* hexagonal MoSnS<sub>2</sub>Se<sub>2</sub> in P-6m2, #187: BEEF-vdW (remark: doubtful: it relaxed to a cell whose proportions differ from the given one's by over 8%) lowest zone-centre optic mode frequency (negative when imaginary) 16.01 cm⁻¹
* cubic MgZrIrNi in F-43m, #216: optB86b-vdW lowest zone-centre optic mode frequency (negative when imaginary) 132.5 cm⁻¹
* trigonal Sc<sub>6</sub>O in P-31m, #162, pressurized to 1.5 GPa: r2SCAN lowest zone-centre optic mode frequency (negative when imaginary) 153.3 cm⁻¹
* hexagonal SnHgSe<sub>2</sub> in P6<sub>3</sub>mc, #186: r2SCAN+rVV10 lowest zone-centre optic mode frequency (negative when imaginary) 11.75 cm⁻¹